Calculated properties

With r²SCAN+rVV10, we obtain for the reaction Zr* + F* + SiBr4(g) → ZrBr* + SiFBr3(g) at a top Zr atom (originally bonded to 6 F) on β-ZrF4(100) (1.54 nm² cell) (remark: not checked against measurements) a ΔE_uptake of the ligand of -0.31 eV.

With r²SCAN+rVV10, we obtain for a 5-layer stack of MoS2 in AbA CaC BcB CaC AbA stacking (atomic planes listed from the bottom, A/B/C for anions and a/b/c for cations) (remark: not checked against measurements) a VBM at Γ relative to the vacuum level above of -5.581 eV, a layer-projected weight of the valence band maximum (VBM) on layer 1 from the bottom of 8 %, a layer-projected weight of the valence band maximum (VBM) on layer 2 from the bottom of 27 %, a layer-projected weight of the valence band maximum (VBM) on layer 3 from the bottom of 31 %, a layer-projected weight of the valence band maximum (VBM) on layer 4 from the bottom of 27 % and a layer-projected weight of the valence band maximum (VBM) on layer 5 from the bottom of 8 %.

Calculations on the first intermediate in the aqueous cleavage of the Zn-O bond of Zn(OH)(H2O)2-OSn(OH)3 (a cluster model of an oxide of In, Ga, Zn or Sn, such as IGZO or ITO) by oxalic acid (3 further explicit waters, etchant at 1 mol/L, a path on which the metal first binds the new group; at this point: with the bond whole and a new group other than water on the metal) with B3LYP-D4/C-PCM yield a Zn–O(leaving group) distance of 2.016 Å.

With r²SCAN+rVV10, we obtain for one Rh atom on a free-standing trigonal-prismatic (1H) WS2 monolayer missing one S atom from its upper face (adsorbed from above, 80-atom sheet supercell) an energy of the highest occupied state referenced to the atom-side vacuum level of -5.52 eV and an E_LUMO vs. vacuum level on the side with the atom of -4.95 eV.

Calculations on gaseous WF6(NMe3)⁺ (doublet, in loosely held pieces, cation of: hexafluoro(trimethylamine)tungsten) with ωB97X-D3(BJ) yield a shortest W–F interatomic distance of 1.816 Å and an interatomic distance d(W-N) of 4.026 Å.

Calculations on the reaction Ru(tmm)(CO)3 → C7H5O3Ru* + H* (by C-H scission; Ru(tmm)(CO)3 = tricarbonyl(trimethylenemethane)ruthenium) at a full inhibitor layer of acetic acid (bound by AcOH → C2H3O* + O* + ½ H2; 3.9 per nm²), less one molecule per cell, on clean Mo(110) (1.54 nm² slab cell, gas phase at 10 Pa) with transition-state theory on r²SCAN+rVV10 (remark: not checked against measurements; with estimated vibrations) yield an Arrhenius parameter E_a for the rate constant from the adsorbed state at 250 °C of 0.96 eV, a base-10 logarithm of the Arrhenius A factor for reaction from the adsorbed precursor state in s⁻¹ at 250 °C of 13.1, a log10 of the first-order rate constant for reaction of the adsorbed species, in s⁻¹, at 250 °C of 3.8 and a log10 of the reactive sticking probability at 250 °C of -7.7.

Calculations on a Cl atom (in ClMoO2; bonded to Mo) of the adsorbed product of the step O-H* + MoO2Cl2 → O-MoO2Cl* + HCl on hydroxylated rutile SnO2(110), with 4.7 terminal OH and 4.7 bridging OH per nm² (at a coverage of 0.78/nm²) with PBEsol ΔSCF on r²SCAN+rVV10 geometries (remark: not checked against measurements; the product may have lower forms) yield a chemical shift ΔE_b of the chlorine 2p3/2 binding energy relative to chlorine bonded to molybdenum in MoO2Cl2 vapour of -2.36 eV.

With r²SCAN on PBEsol geometries, we obtain for randomly placed Al atoms on Cu sites in Cu in Fm-3m (12.0 per 100 lattice sites) a Fermi-level DOS per atom of 0.29 states/(eV atom).